Simulation summary

crystal & functional & density of states within about 0.4 eV of the Fermi level [states/eV per atom] \\
\hline
Heusler YAg2In & DFT-PBEsol & 0.362 \\